crystal & space group & system & theory & remark & result & experiment \\
\hline
In$_2$Al$_2$P$_3$As & P3m1, trigonal & in the Ga$_2$Al$_2$P$_3$As lattice & DFT-r2SCAN & - & calculated VBM–CBM gap 1.23 eV & - \\
TaW$_2$MoSi$_8$ & Pmmm, orthorhombic & - & PET-OMat-S (machine-learned potential) & - & formation energy per atom -0.39 eV/atom & - \\
Si$_3$Ge$_2$Sn & Imm2, orthorhombic & - & DFT-PBEsol & doubtful: the gap is so narrow that the bands may be inverted & CBM effective mass 0.25 m_0 & - \\
BaSrAl$_4$S$_4$Se$_4$ & C222, orthorhombic & - & DD-RSH-CAM & - & calculated minimum vertical band gap 5.138 eV & - \\
AgZn2InO4 & I-42m & - & PBEsol+D3(BJ) & without LO-TO splitting & highest phonon wavenumber at q = 0 (without LO–TO splitting) 564 1/cm & - \\
CaMgZn$_2$Al & I$\bar{4}$m2, tetragonal & - & r2SCAN+D3(BJ) & - & calculated VBM–CBM gap 0.00 eV & - \\
YAl$_2$ScO$_6$ & P1, triclinic & - & M08-HX & - & calculated VBM–CBM gap 8.35 eV & - \\
epsilon-tantalum nitride & P$\bar{6}$2m, hexagonal & (0001) biaxial strain, ε = +1.6% & DFT-HSE06 & - & DOS within ~0.2 eV of E$_F$ 0.070 states/eV per atom; elastic strain energy 13.09 meV/atom; mean biaxial stress (tension positive) 11.40 GPa & - \\
4H-zinc sulfide & - & pressurized to 5 GPa & optPBE-vdW & - & calculated VBM–CBM gap 2.29 eV & ZnS (4H, P63mc) at ambient pressure: band gap 3.85 eV \\
Zn$_2$GaAl$_3$O$_8$ & R$\bar{3}$m, rhombohedral & (0001) biaxial strain, ε = +1.2% & DFT-r2SCAN & - & lattice parameter a 5.805 Å; c-axis lattice parameter 14.11 Å; ρ$_{calc}$ 4.952 g/cm³; nearest-neighbor distance averaged over all atoms 1.935 Å; minimum first-shell coordination distance d$_{min}$ of Zn 1.966 Å; longest Zn–neighbour distance in the first coordination sphere 1.968 Å & - \\
CuAgS$_4$O$_{10}$ & P$\bar{1}$, triclinic & in the CuAgSe$_4$O$_{10}$ lattice & rVV10 & - & nearest-neighbor distance averaged over all atoms 1.611 Å; ⟨d$_{NN}$⟩ (S site, 3-fold coordination) 1.593 Å & - \\
In$_4$AlAs$_4$Sb & R3m, rhombohedral & - & DFT-HSE06 & - & formation energy per atom -0.36 eV/atom & - \\
Mg3CdSe4 & Cmmm & - & DFT (LDA) & doubtful: it includes the strain energy of another functional's geometry & formation energy per atom -1.06 eV/atom & - \\
ScPd2Ga2 & P-3m1 & - & PET-OMAD-S (machine-learned potential) & without LO-TO splitting & highest phonon wavenumber at q = 0 (without LO–TO splitting) 246 1/cm & - \\
LaZrAg$_2$Sb$_2$ & P$\bar{3}$m1, trigonal & - & r2SCAN+SOC & - & mean atomic volume 23.9 Å³/atom & - \\
ZrNiP & P$\bar{6}$m2, hexagonal & - & DFT-r2SCAN & - & ρ$_{calc}$ 6.797 g/cm³; nearest-neighbor distance averaged over all atoms 2.381 Å; lattice parameter a 3.739 Å; c-axis lattice parameter 3.649 Å; ⟨d$_{NN}$⟩ (Zr site, 12-fold coordination) 2.827 Å & - \\
Ca$_2$AgAl$_7$ & P4mm, tetragonal & - & BLYP & - & formation energy per atom -0.41 eV/atom & - \\
LiCuZn$_2$ & Immm, orthorhombic & - & DFT-HSE06 & - & transverse wave speed c$_T$ in a polycrystalline solid 2.595 km s⁻¹; elastic-constant Debye temperature T$_D$ 362.0 K & - \\
ilmenite-type zinc metagermanate & - & - & DFT-HSE06 & - & calculated VBM–CBM gap 4.42 eV & - \\
L12 Ni$_3$Pd & - & - & TPSS & - & mean atomic volume 11.7 Å³/atom & - \\
Cu$_2$ZnSnSe$_3$S & Cm, monoclinic & - & MACE-MPA-0 (machine-learned potential) & - & highest zone-center phonon frequency of the computed cell 272.5 1/cm; ΔH$_{mix}$ relative to Cu$_2$ZnSnS$_4$ (P$\bar{4}$2m) and Cu$_2$ZnSnSe$_4$ (P$\bar{4}$2m) 2.102 meV/atom & - \\
Ti2NbAu & P4/mmm & on the lattice of Zr2NbAu & DFT-HSE06 & - & lowest zone-center optical phonon frequency (negative if imaginary) 72.96 1/cm & - \\
Mg$_2$ZnCdPt$_2$O$_8$ & Imm2, orthorhombic & -0.5% strain applied along the [010] axis & DFT-r2SCAN & - & longest Mg–neighbour distance in the first coordination sphere 2.140 Å; average transverse strain 0.184 % & - \\
CaYSn$_2$ & Amm2, orthorhombic & - & DFT-r2SCAN & - & ρ$_{calc}$ 5.314 g/cm³; nearest-neighbor distance averaged over all atoms 3.066 Å; lattice parameter a 4.277 Å; unit-cell edge length b 4.657 Å; c-axis lattice parameter 11.50 Å; ⟨d$_{NN}$⟩ (Sn site, 2-fold coordination) 2.962 Å & - \\